With r²SCAN, we obtain for LaCuSb2O7Cl (No. 123) (at a pressure of 12 GPa) (remark: doubtful: the average over energy may be far from the value at the Fermi level itself, and can even change the other way) a DOS near EF (about ±0.4 eV) of 0.071 states/eV per atom.

With GGA-PBEsol, we obtain for FeCo2 (No. 65) (remark: not the ground state) a DOS near EF (about ±0.4 eV) of 1.660 states/eV per atom, a spin polarisation near the Fermi level of 2.16 %, a maximum site-projected spin moment of 1.939 Bohr magnetons, a magnetocrystalline anisotropy energy (positive for an easy axis) of -0.026 meV atom⁻¹, a magnetocrystalline anisotropy energy density (positive for an easy axis) of -0.407 MJ/m³ and a μ_orb of the most magnetic element of 0.058 Bohr magnetons.

Calculations on Sn2Cr3Se8 (No. 12) with WC yield a DOS near EF (about ±0.4 eV) of 0.379 states/eV per atom, a spin polarisation near the Fermi level of 25.45 % and a maximum site-projected spin moment of 3.015 Bohr magnetons.

Calculations on Nb3VAu2 (No. 2) with HISS yield a DOS near EF (about ±0.4 eV) of 0.486 states/eV per atom.